DFT results

## CdZn4S4Te [R3m]
SevenNet-l3i5 (machine-learned potential) results
formation energy: -0.65 eV per atom

## LaY₃Al₈ [P4̄m2, #115]
PET-OMAD-S (machine-learned potential) results
volume: 20.2 Å³ per atom

## In₃P₂As (112̄0) [P3m1, #156], 10.5 Å thin film
DFT (LDA) results
ionization energy: 5.19 eV

## Pb₃S₂Se [P1̄, #2], substitutional As impurity at the S site (As_S) (site 3 of 3), substituted fraction x = 1/12
DFT (r2SCAN) results
lattice constant a: 4.277 Å
lattice constant b: 8.530 Å
lattice constant c: 9.544 Å
mean distance from the doped site to its 6 nearest neighbours: 2.973 Å
change in volume per atom: -0.383 %

## GaSe (gallium(II) selenide), ultrathin sheet
DFT-PBEsol results
lattice constant a: 3.757 Å
height between the outermost atoms: 4.805 Å

## ZnSiN₂ (zinc silicon nitride) [P3m1, #156], (112̄0) surface, 9.1 Å thin film
revPBE+D3(BJ) results
electron affinity: 3.86 eV

## TaAl [R3̄m, #166]
EAM (force field) results
remark: doubtful: it relaxed to a cell whose proportions differ from the given one's by over 8%
volume: 17.6 Å³ per atom

## HfTaC₂ [R3̄m, #166], neutral Ta-site vacancy (V_Ta), 28-atom supercell, referenced to the pure elements
DFT-PBE results
formation energy: 6.05 eV

## 6H-zinc sulphide [P6₃mc, #186]
PBE+D3(BJ) results
calculated band gap: 2.35 eV
observed: band gap = 3.84 eV (6H)

## CdHgSe2 [P1]
DFT-PBEsol results
lattice constant a: 4.325 Å
lattice constant b: 7.479 Å
lattice constant c: 11.41 Å

## Sr₂Li₂AlSn [P6₃mc, #186]
DFT-PBEsol results
density of states within about 0.4 eV of the Fermi level: 0.425 states/eV per atom
energy of mixing from SrLiSn and SrLiAl in the P63/mmc structure: -10.52 meV/atom

## WN, (11-20) film, about 7 Å thick, with Mo for the outermost W
revPBE results
calculated band gap: 0.00 eV

## GeSb₂Se₄ [R3m, #160], ultrathin sheet, 1 monolayer
DFT (LDA) results
remark: doubtful
electron affinity: 5.67 eV

## TaW (010) [Imma, #74], 6.8 Å thin film
MACE-MPA-0 (machine-learned potential) results
surface energy: 2.92 J/m²

## GaAlP₂ [R3m, #160], neutral Ga-site vacancy (V_Ga), supercell of 28 atoms
DFT (LDA) results
remark: doubtful: the moment doesn't fit the electron count, so bands are partly filled on this k-mesh
net spin moment of the cell: 1.198 μB
largest spin moment on one atom: 0.154 μB

## Bi₃SbTe₆, ultrathin sheet
DFT-PBEsol results
ionization energy: 5.23 eV

## CoNiB₂ (010) [Amm2, #38], 5.7 Å thin film
PET-OMat-S (machine-learned potential) results
surface energy: 2.73 J/m²

## SrBiS2F [P4/nmm], sheet, 1 layer
HSE06@PBE results
ionization energy: 5.41 eV

## YAlN₂ (112̄0) [R3m, #160], 5.1 Å thin film
SevenNet-0 (machine-learned potential) results
surface energy: 0.87 J/m²

## Al3V3N8 [P-6], neutral Al-on-V antisite, 28-atom cell, from the pure elements
DFT-PBE results
remark: doubtful: it includes the strain energy of another functional's geometry
formation energy: 0.60 eV

## GeSi₃C₃Sn (112̄0) [R3m, #160], 6.7 Å thin film
DFT (r2SCAN) results
electron affinity: 4.31 eV

## zinc-blende SiGe (110), 5.9 Å film with H-terminated surfaces
DFT-PBE results
calculated smallest direct gap: 1.670 eV

## RuPdGe₂ (100) [P2₁, #4], 4.9 Å thin film
PET-OMat-S (machine-learned potential) results
surface energy: 0.92 J/m²

## rock-salt ScN [Fm-3m]
DFT-PBE results
density of states within about 0.4 eV of the Fermi level: 0.034 states/eV per atom
shear modulus (Hill average): 154.8 GPa
Young's modulus (Hill average): 368.9 GPa
elastic constant C11: 383.3 GPa
elastic constant C12: 107.3 GPa
elastic constant C44: 167.2 GPa